DFT (PBEsol) gives BeK4Sb2 (R-3m, no. 166) a formation enthalpy of -0.3 eV per atom.